{"compound": "hexagonal Ti4Ir3", "space_group": "P63/m", "method": "hybrid DFT (HSE06)", "electronic DOS in a window of about ±0.4 eV centered on the Fermi energy [states/eV per atom]": 0.443}
{"compound": "trigonal W2TiSi2C5", "space_group": "P3m1", "system": "gallium incorporated on the silicon sublattice (site 2 of 2), 1 out of 8", "method": "TM", "electronic DOS in a window of about ±0.4 eV centered on the Fermi energy [states/eV per atom]": 0.377}
{"compound": "trigonal SrMgAu2Ga2", "space_group": "P-3m1", "system": "tin incorporated on the magnesium sublattice, 1 out of 9", "method": "hybrid DFT (HSE06)", "electronic DOS in a window of about ±0.4 eV centered on the Fermi energy [states/eV per atom]": 0.331}
{"compound": "MnPd6Bi", "space_group": "P4/mmm", "system": "neutral Bi vacancy, 32-atom cell", "method": "hybrid DFT (HSE06)", "electronic DOS in a window of about ±0.4 eV centered on the Fermi energy [states/eV per atom]": 0.463, "spin polarisation of the electronic states near the Fermi level [%]": -29.23, "net spin magnetic moment per cell [Bohr magnetons]": 21.3, "largest single-site spin moment (m_max) [Bohr magnetons]": 4.514}
{"compound": "tetragonal Sr2Au3AgGa4", "space_group": "P-4m2", "system": "neutral gold monovacancy (5-fold site), calculated in a cell of 30 atoms", "method": "DFT-PBEsol", "electronic DOS in a window of about ±0.4 eV centered on the Fermi energy [states/eV per atom]": 0.463}
{"compound": "Ba3SrRh4Co4Sn8", "space_group": "I4mm", "method": "HISS", "electronic DOS in a window of about ±0.4 eV centered on the Fermi energy [states/eV per atom]": 0.487}
{"compound": "monoclinic Co5Ga6", "space_group": "C2/m", "system": "neutral cobalt on the gallium site (12-fold site), calculated in a cell of 33 atoms", "method": "DFT (LDA)", "remark": "doubtful: the run may have ended in a false, metastable or unconverged electronic or spin state", "electronic DOS in a window of about ±0.4 eV centered on the Fermi energy [states/eV per atom]": 0.719, "net spin magnetic moment per cell [Bohr magnetons]": 0.000, "largest single-site spin moment (m_max) [Bohr magnetons]": 0.000}
{"compound": "tetragonal ZrS (zirconium monosulfide)", "space_group": "P4/nmm", "method": "BEEF-vdW", "electronic DOS in a window of about ±0.4 eV centered on the Fermi energy [states/eV per atom]": 0.627}
{"compound": "hexagonal Mg3Sc3Rh2", "space_group": "P-62m", "method": "rev-vdW-DF2", "electronic DOS in a window of about ±0.4 eV centered on the Fermi energy [states/eV per atom]": 0.747}
{"compound": "monoclinic LaZnC", "space_group": "C2/m", "method": "r2SCAN+SOC", "electronic DOS in a window of about ±0.4 eV centered on the Fermi energy [states/eV per atom]": 0.662}
{"compound": "orthorhombic La2AgCu3As4", "space_group": "C222", "method": "r2SCAN+SOC", "electronic DOS in a window of about ±0.4 eV centered on the Fermi energy [states/eV per atom]": 0.188}
{"compound": "rhombohedral Mo2Ru4CuAl", "space_group": "R-3m", "system": "neutral molybdenum monovacancy, calculated in a cell of 32 atoms", "method": "hybrid DFT (HSE06)", "electronic DOS in a window of about ±0.4 eV centered on the Fermi energy [states/eV per atom]": 0.370}
{"compound": "hexagonal Nb2MoN3", "space_group": "P-6m2", "system": "neutral molybdenum monovacancy, calculated in a cell of 48 atoms", "method": "hybrid DFT (HSE06)", "electronic DOS in a window of about ±0.4 eV centered on the Fermi energy [states/eV per atom]": 0.241}
{"compound": "triclinic Ca3IrSn3", "space_group": "P-1", "system": "neutral calcium self-interstitial, calculated in a cell of 28 atoms", "method": "hybrid DFT (HSE06)", "electronic DOS in a window of about ±0.4 eV centered on the Fermi energy [states/eV per atom]": 0.292}
{"compound": "hexagonal Sr2CoCuP2", "space_group": "P-6m2", "system": "neutral phosphorus on the copper site, calculated in a cell of 24 atoms", "method": "DFT (r2SCAN)", "electronic DOS in a window of about ±0.4 eV centered on the Fermi energy [states/eV per atom]": 0.458, "spin polarisation of the electronic states near the Fermi level [%]": -49.89, "largest single-site spin moment (m_max) [Bohr magnetons]": 1.482}
{"compound": "hexagonal Ca2Au3Bi", "space_group": "P6/mmm", "method": "TM", "remark": "doubtful", "electronic DOS in a window of about ±0.4 eV centered on the Fermi energy [states/eV per atom]": 0.369}